| crystal | space group | case | theory | remark | ΔE_sub [eV] |
|---|---|---|---|---|---|
| Nb6MoCr | No. 139 | point defect Mn_Cr, on 1 of 4 sublattice sites | PET-OMat-S (machine-learned potential) | - | -0.4 |
| TiIrCo4 | No. 216 | point defect Cu_Co, on 1 of 16 sublattice sites | rMS-RPBEl | doubtful: it includes the strain energy of another functional's geometry | 0.4 |
| BaSc2Pt2 | No. 139 | point defect Ti_Sc, on 1 of 10 sublattice sites | hybrid DFT (HSE06) | doubtful: it includes the strain energy of another functional's geometry | 1.0 |
| Sr3Pt | No. 149 | point defect La_Sr, on 1 of 18 sublattice sites | SevenNet-0 (machine-learned potential) | - | 0.1 |
| 1T-TiS2 | - | point defect Bi_S, on 1 of 18 sublattice sites | PET-OMat-S+D3(BJ) (machine-learned potential) | - | 1.9 |
| stannite-type Cu2HgSiTe4 | - | point defect Zn_Hg, on 1 of 5 sublattice sites | rev-vdW-DF2 | doubtful: it includes the strain energy of another functional's geometry | -0.6 |
| La5Ni5Cu2 | C2/m | Y substituting for La (11-fold site), 1 in 15 | WC | doubtful: it includes the strain energy of another functional's geometry | -0.4 |
| Mg2Ga | No. 189 | point defect Li_Mg (next to 6 Ga and 6 Mg), on 1 of 24 sublattice sites | DFT-PBEsol | - | -0.3 |
| Sr2InSbO6 | No. 14 | point defect S_O (site 3 of 3), on 1 of 24 sublattice sites | DFT (LDA) | doubtful: it includes the strain energy of another functional's geometry | 4.0 |
| PtIn2 | Fm-3m | Cr substituting for In, 1 in 16 | BLYP | doubtful: it includes the strain energy of another functional's geometry | 2.1 |
| In2AsSb | I-42d | P substituting for As, 1 in 8 | DFT (r2SCAN) | - | 0.1 |
| Cu2ZnSnS4 | I-42m | Bi substituting for S, 1 in 16 | WC | doubtful: it includes the strain energy of another functional's geometry | 2.4 |